Simulation summary

Crystal; Space group; System; Theory; Remark; Result
D022 MoNi3; -; neutral V_Mo center, supercell of 36 atoms, under molybdenum-rich conditions; PET-MAD-S 1.6 (machine-learned potential); -; energy of formation 2.11 eV
TiVRhGa; F-43m; (110) surface, 8.6 Å film; PBEsol; -; specific surface energy 2.24 J m-2
tetragonal Bi2SSc2Sr2; No. 139; (100) face, 9.7-Å-thick slab; HISS; doubtful: it includes the strain energy of another functional's geometry; specific surface energy 0.59 J m-2
Zr3Ti3CoS2; P-62m; -; LAK; doubtful: it includes the strain energy of another functional's geometry; ΔEf -0.77 eV/atom
Pd2Te3; R-3c; S substituting for Te, 1 in 18; optB88-vdW; -; DOS within ~0.4 eV of EF 0.536 states/eV per atom
tetragonal As2BaNbNi; No. 119; -; r²SCAN+rVV10; -; DOS within ~0.4 eV of EF 0.664 states/eV per atom
Zr2TiCu; -; (110) film, about 11 Å thick; PBEsol; -; "lattice constant a 4.330 Å; lattice parameter b 7.728 Å; ⟨dNN⟩ 2.758 Å; vertical height h between the lowest and highest atoms 8.730 Å"
trigonal Ca2In2S5; No. 164; -; rVV10; -; B0 42 GPa